crystal, space group, functional, result
FeRh14Zn, Amm2, r²SCAN, nearest neighbours (Fe–Rh) 2.65 Å; nearest neighbours (Rh–Rh) 2.65 Å; nearest neighbours (Rh–Zn) 2.66 Å
Tl2PaBr4Cl2, C2/m, r2SCAN+rVV10, nearest neighbours (Pa–Cl) 2.61 Å; nearest neighbours (Pa–Br) 2.80 Å; nearest neighbours (Tl–Cl) 3.24 Å
IrCu3Al6, P3m1, r²SCAN, nearest neighbours (Cu–Al) 2.43 Å; nearest neighbours (Ir–Al) 2.45 Å
Ag2MgF4, Cmmm, r²SCAN, nearest neighbours (Mg–F) 1.97 Å; nearest neighbours (Ag–F) 2.47 Å
FeNiAl5, Amm2, r²SCAN, nearest neighbours (Fe–Al) 2.33 Å; nearest neighbours (Ni–Al) 2.41 Å
CoRh2Al3, P4/mmm, r²SCAN, nearest neighbours (Co–Al) 2.48 Å; nearest neighbours (Rh–Al) 2.56 Å
La3Cu3Ga8, Immm, r²SCAN, nearest neighbours (Cu–Ga) 2.55 Å; nearest neighbours (La–Ga) 3.10 Å
MgNiCo5O12, P1, r2SCAN+U+rVV10, nearest neighbours (Co–O) 1.83 Å; nearest neighbours (Ni–O) 1.84 Å; nearest neighbours (Mg–O) 2.09 Å